Computed values

crystal; symmetry; case; method; remark; result
bare Ir(111) surface; -; "C atom (in C10H9Co2O4; bonded to 3 H and C; one of 3 alike) of reacted dicobalt hexacarbonyl tert-butylacetylene (split into C10H9Co2O4 (on Ir), 2 × CO (on Ir) and H (on Ir)), coverage 0.63 × 10¹⁴ cm⁻²"; r²SCAN ΔSCF on r²SCAN+rVV10 geometries; "its lab check passed, but had no case like this; other products may be lower; a charge-transfer final state, so the main line may lie higher"; BE(C 1s) relative to the Fermi edge with single-line experimental calibration 283.56 eV
amorphous In-Ga-Zn oxide (In:Ga:Zn = 2:3:1); -; O atom (bonded to 1 In, 1 Ga and 1 Zn at 1.82 to 2.05 Å), defect-free, quenched sample 4; r²SCAN; "such values missed their lab check; a learned potential made the glass"; "¹⁷O QCC (C_Q) -5.47 MHz; quadrupolar asymmetry 0.75"
prereaction complex for gas-phase formation of MoO(NH2)4 and HCl from MoO(NH2)3Cl and NH3 by protonolysis; -; total electron spin 0; ωB97X-D3(BJ); -; "distance between the H and Cl atoms that become bonded in the reaction 2.46 Å; Mayer bond order of the new H–Cl bond made by the reaction 0.06"
N(CH3)2 dissociation step Mo((CH3)3CN)2(N(CH3)2)2* → Mo((CH3)3CN)2(N(CH3)2)* + N(CH3)2* on Mo(110), CH3 precoverage 5.7 nm⁻²; -; surface cell area 1.75 nm²; rev-vdW-DF2; "the saddle has no imaginary mode on a rigid slab; getting through the layer probably has a higher barrier"; "molybdenum-nitrogen distance in the activated complex (bond being broken) 3.44 Å; total net Bader charge of the adsorbed species in the TS geometry -1.41 e; change in forward activation energy on including zero-point energy 0.07 eV"
elementary step HCOOH* ⟶ COOH* + H* on a Rh(111) surface precovered with hexafluoroacetylacetonate at 1.3 nm⁻²; -; 1.57 nm² cell, hfac: hexafluoroacetylacetonate; optB88-vdW//rev-vdW-DF2; the same calculation in rev-vdW-DF2 missed its lab check on clean surfaces' barriers; "forward barrier Ea,fwd, referenced to the adsorbed reactant 0.53 eV; reverse reaction barrier with respect to separately adsorbed products 1.05 eV"
rutile tin(IV) oxide; P42/mnm; Cr incorporated on the Sn sublattice, charge -1, spin 3/2, about D2h symmetry, nucleus: Sn with 6 O at 2.04 to 2.09 Å, 3.68 Å from the atom with the most spin, mean of 4 alike; DD-PBE0 on HSE06 geometries; -; local spin population from Voronoi analysis 0.002 electrons
O-site F dopant in amorphous InGaZnO (In/Ga/Zn = 10/1/1); -; O site with original O–In bond lengths of 2.09, 2.15, 2.26 and 2.42 Å, EF at the CBM, referenced to ½F2 and ½O2; DD-PBE0; "a learned potential made the glass; not checked against measurements; one site in one model; the ion has left its site, so it's more like an interstitial near a neutral vacancy"; formation energy in charge state -1 0.27 eV
non-crystalline In-Ga oxide of metal composition In:Ga = 1:1; -; "H atom (neighbours In at 1.80 Å (which has 4 O), In at 2.02 Å (5 O); nearest O at 2.62 and 2.74 Å) at interstitial H (charge -1; as H on metal; nearest metals In at 1.8 Å, In at 2.0 Å, Ga at 3.1 Å, Ga at 3.5 Å and Ga at 3.7 Å)"; HSE06 on r²SCAN geometries; "such values missed their lab check, which had only other elements; a learned potential made the glass; usually not the lowest form at this charge"; "²H QCC (C_Q) 0.078 MHz; quadrupolar asymmetry 0.03"
Al; Fm-3m; Bi migration by the vacancy mechanism, on Al's site, paired with a vacancy of Al; PBEsol on r²SCAN geometries; the same calculation in r2SCAN missed its lab check on differences between solutes; "intrinsic diffusion activation energy (equilibrium vacancies) 0.91 eV; extrinsic diffusion activation energy (fixed vacancy concentration) 0.22 eV"
hydroxylated anatase TiO2(001), with 4.7 terminal OH per nm²; -; "Cl atom (bonded to Zr, and to Ti of the surface; one of 3 alike) of intact adsorbed ZrCl4, coverage 0.78 per nm²"; r²SCAN on r²SCAN+rVV10 geometries; the real surface's full reconstruction is left out; "Bader effective charge of chlorine in the ground state -0.65 e; atoms-in-molecules (AIM) charge on Cl with the core vacancy present and its charge counted 0.03 e; Bader electrons gained by the adsorbate upon core-hole creation (overestimates the charge transfer) 0.28; range of initial-state Cl 2p3/2 core-level shifts among like atoms (max − min) 0.19 eV"
alpha-quartz silicon(IV) oxide; -; Zr–As defect pair (Zr_Si–As_Si), net magnetization 1 μB (q = 0), 0 μB (q = -1); HSE; "one charge is never the lowest (negative U); such values missed their lab check"; "luminescence band width at 0 K for capture of an electron by the defect with charge 0 0.65 eV; PL FWHM (0 K, hole capture, initial charge -1) 0.58 eV"
monoclinic HfO2; P21/c; C on O's site next to W on Hf's site, in its lowest form at each charge; DD-r²SCAN; "the supercell may bias an open shell's anisotropy; not checked against measurements"; "minimum eigenvalue of the elastic dipole tensor P(q = -1), electron chemical potential at the VBM (positive for a defect that expands the host) -4.0 eV; intermediate principal double-force moment of the defect (elastic dipole, positive = expansive), charge -1, Fermi level at the top of the valence band 6.4 eV; P1 in the -1 charge state for EF = Ev (elastic dipole principal values ordered P1 ≥ P2 ≥ P3, positive for dilatation of the crystal) 9.4 eV"